{"compound": "hafnium disilicide (HfSi2)", "space_group": "Cmcm", "system": "Cl on Si's site near Si on Hf's site", "method": "DFT-r2SCAN", "remark": "not checked against measurements", "formation energy relative to that of off-center Cl on Hf's site [eV]": -0.28}